one Pd atom on free-standing monolayer 1T-ZrS2 with two S vacancies, one in each face and as close as they can be by r2SCAN+rVV10 (remark: not checked against measurements; the empty opening is metastable) → Eb for penetration through the sheet, from the landing site 1.11 eV
single Ni atom on freestanding monolayer 1H-WS2 with one W and three adjacent S atoms removed from the upper face by r2SCAN+rVV10 (remark: not checked against measurements; assumes that the spin changes freely; leaving the opening costs more) → energy barrier for penetration through the sheet from above, measured from the landing site 0.05 eV, energy barrier for penetration through the sheet from below, measured from the landing site 0.08 eV
one Pt atom on free-standing pristine graphene by RPBE on r2SCAN+rVV10 geometries (remark: not checked against measurements) → Eb for penetration through the sheet, from the landing site 8.42 eV
one Bi atom on free-standing monolayer 1H-WS2 with a vacancy of one W and three of its S neighbours (cut from the upper face) by RPBE on r2SCAN+rVV10 geometries (remark: not checked against measurements) → energy barrier for penetration through the sheet from above, measured from the landing site 1.66 eV, energy barrier for penetration through the sheet from below, measured from the landing site 1.61 eV
single Ta atom on free-standing ML 1T-PtSe2 with a top-bottom Se vacancy pair at the shortest possible separation by RPBE on r2SCAN+rVV10 geometries (remark: not checked against measurements; a trap on the path costs more to leave) → Eb for penetration through the sheet, from the landing site 0.84 eV
single Nb atom on freestanding monolayer 1H-MoS2 with one Mo and three adjacent S atoms removed from the upper face by r2SCAN+rVV10 (remark: not checked against measurements; a trap on the path costs more to leave; from below, a trap on the path costs more to leave; leaving the opening costs more) → energy barrier for penetration through the sheet from above, measured from the landing site 1.39 eV, energy barrier for penetration through the sheet from below, measured from the landing site 0.08 eV
single Ag atom on freestanding 1H-WS2 monolayer with two adjacent S column vacancies (four S atoms missing) by RPBE on r2SCAN+rVV10 geometries (remark: not checked against measurements) → Eb for penetration through the sheet, from the landing site 3.95 eV
In adatom on suspended single-layer 1H-MoS2 with a single Nb_Mo substitution by RPBE on r2SCAN+rVV10 geometries (remark: not checked against measurements) → Eb for penetration through the sheet, from the landing site 8.41 eV
isolated K atom on a suspended pristine 1T-HfS2 monolayer by RPBE on r2SCAN+rVV10 geometries (remark: not checked against measurements; may not be converged) → Eb for penetration through the sheet, from the landing site 6.32 eV
one Re atom on a free-standing 1H-WSe2 monolayer with a top-bottom Se vacancy pair at the closest possible separation by HSE06+rVV10 on r2SCAN+rVV10 geometries (remark: not checked against measurements; leaving the opening costs more) → Eb for penetration through the sheet, from the landing site 1.13 eV, penetration barrier through the sheet from the most stable site 1.30 eV
single Li atom on suspended graphene with one C vacancy and N substituted at all 3 rim sites by r2SCAN+rVV10 (remark: not checked against measurements; leaving the opening costs more) → Eb for penetration through the sheet, from the landing site 1.07 eV
single Cr atom on freestanding 1H-WS2 monolayer with two adjacent S column vacancies (four S atoms missing) by RPBE on r2SCAN+rVV10 geometries (remark: not checked against measurements; a lower path may be missing; assumes that the spin changes freely) → Eb for penetration through the sheet, from the landing site 2.19 eV